Re3Al (Cmcm), Ga substituting for Al, 1 in 6
functional: r2SCAN
substitution energy: 0.3 eV

HgZnSe2 (R3m, #160), In-for-Hg substitution, -1% biaxial strain in the (0001) plane (cubic {111}), 1 in 7 substituted
functional: LDA
remark: doubtful: it includes the strain energy of another functional's geometry
substitution energy: -0.1 eV

SiSe2 (C2/c), P substituting for Se, 1 in 24
functional: PBE+D3(BJ)
substitution energy: 1.6 eV

LaCrO3 (R-3c), Ga substituting for Cr, 1 in 8
functional: revPBE
remark: doubtful: it includes the strain energy of another functional's geometry
substitution energy: 0.7 eV